Calculated properties

Compound, Symmetry, Theory, Result
Y-Zn-Sn compound Y2Zn2Sn, "Cmmm, orthorhombic", r2SCAN meta-GGA, interband ε2 (0.5 eV) 45; interband ε2 (0.75 eV) 23; interband ε2 (1 eV) 15; interband ε2 (1.25 eV) 22; interband ε2 (1.5 eV) 19; interband ε2 (2 eV) 19
Ti2RuZn, P4/mmm, r2SCAN meta-GGA, interband ε2 (3 eV) 18; interband ε2 (5 eV) 9.7
Mg2Ag, P-62m, r2SCAN meta-GGA, interband ε2 (3 eV) 4.1; interband ε2 (5 eV) 1.3
Ca7Sn3N2, Cmmm, r2SCAN meta-GGA, interband ε2 (3 eV) 12; interband ε2 (5 eV) 5.4
Y-Mg-Ni-Pd compound YMgNiPd, "F-43m, cubic", r2SCAN meta-GGA, interband ε2 (3 eV) 3.9; interband ε2 (5 eV) 6.7
Ba2MgPt4In3, P-4m2, r2SCAN meta-GGA, interband ε2 (3 eV) 9.0; interband ε2 (5 eV) 5.0
Nb-Rh-Ir compound Nb3Rh3Ir2, "Pmmm, orthorhombic", r2SCAN meta-GGA, interband ε2 (3 eV) 29; interband ε2 (5 eV) 12
Mg-In-Al compound Mg6In2Al, "P-62m, hexagonal", r2SCAN meta-GGA, interband ε2 (0.5 eV) 52; interband ε2 (0.75 eV) 48; interband ε2 (1 eV) 51; interband ε2 (1.25 eV) 52; interband ε2 (1.5 eV) 67; interband ε2 (2 eV) 29
Ba-Au-Al compound BaAuAl2, "R3m, rhombohedral", r2SCAN meta-GGA, interband ε2 (3 eV) 7.6; interband ε2 (5 eV) 4.9
Sc-Fe-Sn compound ScFe6Sn6, "P6/mmm, hexagonal", r2SCAN meta-GGA, interband ε2 (0.5 eV) 46; interband ε2 (0.75 eV) 49; interband ε2 (1 eV) 35; interband ε2 (1.25 eV) 31; interband ε2 (1.5 eV) 26; interband ε2 (2 eV) 23
Ag-In compound Ag5In, "Amm2, orthorhombic", r2SCAN meta-GGA, interband ε2 (0.5 eV) 86; interband ε2 (0.75 eV) 53; interband ε2 (1 eV) 48; interband ε2 (1.25 eV) 28; interband ε2 (1.5 eV) 17; interband ε2 (2 eV) 9.1
W-Mn-Co compound WMnCo2, "P4/mmm, tetragonal", r2SCAN meta-GGA, interband ε2 (3 eV) 24; interband ε2 (5 eV) 11